Simulation summary

Sb2SSeTe (space group R3m), sheet, 2 layers
functional: MACE-MPA-0+D3(BJ) (machine-learned potential)
cleavage energy: 0.5 J/m²

InGaS2 (space group P63mc), sheet, 1 layer
functional: r2SCAN+D3(BJ)
cleavage energy: 0.3 J/m²

TiMo2VTe8 (space group Pm), sheet, 2 layers
functional: PBE+D3(BJ)
cleavage energy: 0.7 J/m²

WMoO6 (space group Amm2), 2D sheet, 1 layer
functional: rev-vdW-DF2
cleavage energy: 0.3 J/m²

SnZnSe2 (space group R3m), 2D sheet, 1 layer
functional: PBE+D3(BJ)
cleavage energy: 0.4 J/m²

α-lead monoxide, 2D sheet, 3 layers
functional: rev-vdW-DF2
cleavage energy: 0.3 J/m²

tetradymite-type Sb2SeTe2 (space group R-3m), 2D sheet, 1 layer
functional: PBE+D3(BJ)
cleavage energy: 0.5 J/m²

In6TeSe2S3 (space group Cm), sheet, 1 layer
functional: LDA
remark: doubtful: it includes the strain energy of another functional's geometry
cleavage energy: 0.3 J/m²